Compound  System  Theory  Remark  Result
polar orthorhombic (Pca21) ZrO2 with Y on 6.25% of the cation sites and compensating vacancies on 1.56% of the O sites  (111) film at +1% biaxial strain, one quasi-random Zr30Y2O63 cell  r2SCAN+rVV10  -  mean Y charge state from Bader partitioning, positive for electron loss 2.24 e; mean Zr charge state from Bader partitioning, positive for electron loss 2.69 e; mean O charge state from Bader partitioning, positive for electron loss -1.35 e
Y,Ga-codoped polar orthorhombic (Pca2_1) ZrO2 with Y on 3.12% and Ga on 3.12% of the cation sites and compensating vacancies on 1.56% of the O sites  no applied stress, one SQS realization with cell contents Zr30YGaO63  r2SCAN+rVV10  -  mean Y charge state from Bader partitioning, positive for electron loss 2.25 e; mean Zr charge state from Bader partitioning, positive for electron loss 2.69 e; mean Ga charge state from Bader partitioning, positive for electron loss 1.99 e; mean O charge state from Bader partitioning, positive for electron loss -1.35 e
monoclinic (P21/c) HfO2 with Y on 6.25% of the cation sites and compensating vacancies on 1.56% of the O sites  clamped to the polar phase's (001) plane at -3% biaxial strain, in its own lowest orientation, one quasi-random Hf30Y2O63 cell  r2SCAN+rVV10  -  mean Y charge state from Bader partitioning, positive for electron loss 2.21 e; mean Hf charge state from Bader partitioning, positive for electron loss 2.71 e; mean O charge state from Bader partitioning, positive for electron loss -1.36 e
polar orthorhombic (Pca21) Hf0.5Zr0.5O2 with Y on 6.25% of the cation sites and compensating vacancies on 1.56% of the O sites  clamped to the polar phase's (001) plane at +2% biaxial strain, in its own lowest orientation, one quasi-random Hf15Zr15Y2O63 cell  r2SCAN+rVV10  -  mean Y charge state from Bader partitioning, positive for electron loss 2.24 e; mean Hf charge state from Bader partitioning, positive for electron loss 2.73 e; mean Zr charge state from Bader partitioning, positive for electron loss 2.69 e; mean O charge state from Bader partitioning, positive for electron loss -1.36 e
polar Pca2₁ Hf0.5Zr0.5O2 containing Y on 12.5% of cation sites together with compensating O-site vacancies on 3.12% of O sites  no applied stress, one SQS realization with cell contents Hf14Zr14Y4O62  r2SCAN+rVV10  -  mean Y charge state from Bader partitioning, positive for electron loss 2.25 e; mean Hf charge state from Bader partitioning, positive for electron loss 2.72 e; mean Zr charge state from Bader partitioning, positive for electron loss 2.68 e; mean O charge state from Bader partitioning, positive for electron loss -1.37 e
polar Pca2₁ Hf0.5Zr0.5O2 containing Y on 12.5% of cation sites together with compensating O-site vacancies on 3.12% of O sites  (111) film, in-plane biaxial strain 0%, a single quasi-random Hf14Zr14Y4O62 configuration  r2SCAN+rVV10  -  mean Y charge state from Bader partitioning, positive for electron loss 2.25 e; mean Hf charge state from Bader partitioning, positive for electron loss 2.72 e; mean Zr charge state from Bader partitioning, positive for electron loss 2.68 e; mean O charge state from Bader partitioning, positive for electron loss -1.37 e
polar orthorhombic (Pca21) Hf0.5Zr0.5O2 with Y on 3.12% of the cation sites and Ta on 3.12% of the cation sites  stress-free, one quasi-random Hf15Zr15YTaO64 cell  r2SCAN+rVV10  -  mean Y charge state from Bader partitioning, positive for electron loss 2.25 e; mean Hf charge state from Bader partitioning, positive for electron loss 2.73 e; mean Zr charge state from Bader partitioning, positive for electron loss 2.69 e; mean Ta charge state from Bader partitioning, positive for electron loss 3.04 e; mean O charge state from Bader partitioning, positive for electron loss -1.35 e
antipolar orthorhombic (Pbca) Hf0.5Zr0.5O2 with Y on 3.12% of the cation sites, Sc on 3.12% of the cation sites and compensating vacancies on 1.56% of the O sites  stress-free, one quasi-random Hf15Zr15YScO63 cell  r2SCAN+rVV10  -  mean Y charge state from Bader partitioning, positive for electron loss 2.25 e; mean Hf charge state from Bader partitioning, positive for electron loss 2.73 e; mean Zr charge state from Bader partitioning, positive for electron loss 2.69 e; mean Sc charge state from Bader partitioning, positive for electron loss 2.09 e; mean O charge state from Bader partitioning, positive for electron loss -1.36 e
Y,Ta-codoped polar orthorhombic ZrO2 (Pca2₁) with 6.25% Y and 6.25% Ta on the cation sites  no applied stress, one SQS realization with cell contents Zr28Y2Ta2O64  r2SCAN+rVV10  -  mean Y charge state from Bader partitioning, positive for electron loss 2.25 e; mean Zr charge state from Bader partitioning, positive for electron loss 2.69 e; mean Ta charge state from Bader partitioning, positive for electron loss 3.04 e; mean O charge state from Bader partitioning, positive for electron loss -1.34 e
FE o-phase ZrO2 (Pca2_1) containing substitutional Y (12.5% of cations, filling adjacent bc cation planes in turn) and compensating O vacancies (3.12% of O sites)  Zr28Y4O62 supercell, zero stress  r2SCAN+rVV10  the polar phase is strongly distorted  mean Y charge state from Bader partitioning, positive for electron loss 2.25 e; mean Zr charge state from Bader partitioning, positive for electron loss 2.68 e; mean O charge state from Bader partitioning, positive for electron loss -1.36 e
Hf0.5Zr0.5O2 with the monoclinic P21/c structure and dual cation substitution by Y (6.25%) and Ta (6.25%)  epitaxially strained to the (001) plane of the polar phase at -2% biaxial strain, in its own lowest-energy orientation, single Hf14Zr14Y2Ta2O64 SQS  r2SCAN+rVV10  -  mean Y charge state from Bader partitioning, positive for electron loss 2.23 e; mean Hf charge state from Bader partitioning, positive for electron loss 2.71 e; mean Zr charge state from Bader partitioning, positive for electron loss 2.68 e; mean Ta charge state from Bader partitioning, positive for electron loss 3.03 e; mean O charge state from Bader partitioning, positive for electron loss -1.34 e
Y/Ta co-doped tetragonal HfO2 (P42/nmc) with 6.25% Y and 6.25% Ta on the cation sites  epitaxially strained to the (001) plane of the polar phase at -2% biaxial strain, in its own lowest-energy orientation, single Hf28Y2Ta2O64 SQS  r2SCAN+rVV10  the tetragonal cell is distorted, and is tetragonal only on average  mean Y charge state from Bader partitioning, positive for electron loss 2.26 e; mean Hf charge state from Bader partitioning, positive for electron loss 2.73 e; mean Ta charge state from Bader partitioning, positive for electron loss 3.00 e; mean O charge state from Bader partitioning, positive for electron loss -1.36 e